Simulation summary

compound, case, method, remark, result
oxygen interstitial (O_i) in amorphous In₂O₃, mean over sites, r2SCAN + transition-state theory, "a learned potential made the glass; not checked against measurements; it may sooner change its charge at most sites; a lower hop is often missed; leaves out hops that are too fast for the theory, which lowers the mean", "log10 of the excess O²⁻ hopping rate in s⁻¹ over the lowest barrier, charge state -2, at 100 °C 1.1; log10 of the excess O²⁻ hopping rate in s⁻¹ over the lowest barrier, charge state -2, at 250 °C 4.5; log10 of the excess O²⁻ hopping rate in s⁻¹ over the lowest barrier, charge state -2, at 400 °C 6.4"
interstitial hydrogen in amorphous indium gallium zinc oxide (In:Ga:Zn = 2:3:1), mean over sites, HISS + transition-state theory with r2SCAN prefactors, a learned potential made the glass; not checked against measurements; in r2SCAN it would probably ionise first at some sites, "order of magnitude (log10) of the per-second rate of the lowest-barrier H hop among the metals at 100 °C, charge state -1 -0.1"